crystal; case; theory; remark; molecular adsorption energy (negative if bound) [eV]
amorphous Si3N4 surface with 4.3 NH2 nm⁻² and 4.3 NH nm⁻²; Co(CO)3(NO) adsorbed, 1.16 nm² supercell; r2SCAN+rVV10; "not checked against measurements; one patch of a glass that a learned potential made; the reference surface relaxed to a lower form; the slab has a lower form"; -0.54
hydroxylated m-ZrO2(-111) with 4.5 bridging OH/nm²; trimethoxy(propyl)silane adsorbed, 1.33 nm² supercell; HSE06-D3(BJ)//r2SCAN+rVV10; "not checked against measurements; includes a rearrangement of the surface"; -2.48
W (110), bare; "tetraisopropoxohafnium adsorbed on a full inhibitor layer of butanethiol (bound by BuSH → C4H9* + S* + ½ H2; 2.7 per nm²), 1.48 nm² supercell"; rev-vdW-DF2//r2SCAN+rVV10; "not checked against measurements; its electronic state is in doubt"; -0.91
OH-terminated amorphous HfO2 (6.7 OH nm⁻²); "tetrakis(ethylmethylamido)hafnium adsorbed on a full inhibitor layer of trimethoxy(propyl)silane (bound by Si(nPr)(OMe)3 + H* → SiC5H13O2* + CH4O; 2.5 per nm²), 1.19 nm² supercell"; HSE06-D3(BJ)//r2SCAN+rVV10; "not checked against measurements; one patch of a glass that a learned potential made"; -0.80
bare Cu(110); H2 adsorbed, 1.08 nm² cell; optB88-vdW//r2SCAN+rVV10; not checked against measurements; 0.02
bare Ru(0001); "HfCl4 adsorbed on a full inhibitor layer of butylphosphonic acid (bound by BuPO3H2 → PC4H10O3* + ½ H2; 5.7 per nm²), 1.57 nm² cell"; optB88-vdW//r2SCAN+rVV10; "not checked against measurements; the reference layer relaxed to a lower form"; -0.57
OH-terminated amorphous TiO2 (4.1 OH nm⁻²); "H2O adsorbed on a full inhibitor layer of 3-hexyne (bound by hexyne + H* → C6H11*; 2.7 per nm²), 1.46 nm² supercell"; r2SCAN+rVV10; "this method missed its lab check on layers' densities and losses; one patch of a glass that a learned potential made"; -0.88
OH-terminated amorphous SiO2 (4.1 OH nm⁻²); "bis(cyclopentadienyl)dihydridomolybdenum adsorbed on a full inhibitor layer of (dimethylamino)trimethylsilane (bound by SiMe3(NMe2) + H* → SiC3H9* + C2H7N; 2.8 per nm²), 1.45 nm² supercell"; ωB97M-V//r2SCAN+rVV10; "not checked against measurements; one patch of a glass that a learned potential made; the slab has a lower form"; -0.72
Pt (111), bare; "MoO2Cl2 adsorbed on a full inhibitor layer of trimethoxy(propyl)silane (bound by Si(nPr)(OMe)3 → SiC6H15O3* + ½ H2; 1.8 per nm²), less one molecule per cell,, 1.67 nm² supercell"; optB88-vdW//r2SCAN+rVV10; not checked against measurements; -1.56
TiN (100), bare; "MoOCl4 adsorbed on a full inhibitor layer of acetic acid (bound by AcOH → C2H3O2* + ½ H2; 5.6 per nm²), 1.78 nm² supercell"; r2SCAN+rVV10; "not checked against measurements; the adsorbed precursor is ionized, so this holds only at about one per cell"; -2.25
silicon (100) surface, 2×1 dimer reconstruction, with one hydrogen atom on each dimer atom; MoCl5 adsorbed, 1.18 nm² supercell; r2SCAN+rVV10; not checked against measurements; -0.74
Mo (110), bare; "MoOF4 adsorbed on a full inhibitor layer of bis(dimethylamino)dimethylsilane (bound by SiMe2(NMe2)2 → SiC6H17N2* + ½ H2; 2.0 per nm²), less one molecule per cell,, 1.54 nm² supercell"; r2SCAN+rVV10; not checked against measurements; -4.54
OH-terminated amorphous Al2O3 (7.2 OH nm⁻²); "MoO2Cl2 adsorbed on a full inhibitor layer of bis(dimethylamino)dimethylsilane (bound by SiMe2(NMe2)2 + H* → SiC4H12N* + C2H7N; 1.8 per nm²), less one molecule per cell,, 1.11 nm² supercell"; ωB97M-V//r2SCAN+rVV10; "not checked against measurements; includes a rearrangement of the surface; one patch of a glass that a learned potential made; the slab has a lower form"; -1.40
a-MoO3 with 4.1 OH/nm² (Mo native oxide model); "HfCl4 adsorbed on a full inhibitor layer of aniline (bound by aniline + OH* → C6H6N* + H2O; 2.7 per nm²), less one molecule per cell,, 1.46 nm² supercell"; optB88-vdW//r2SCAN+rVV10; "not checked against measurements; one patch of a glass that a learned potential made"; -1.40
bare C54-TiSi2(001); "MoO2Cl2 adsorbed on a full inhibitor layer of aniline (bound by aniline → C6H6N* + H*; 4.5 per nm²), 1.57 nm² cell"; optB88-vdW//r2SCAN+rVV10; "not checked against measurements; it binds more strongly between the inhibitors; the slab has a lower form"; -0.46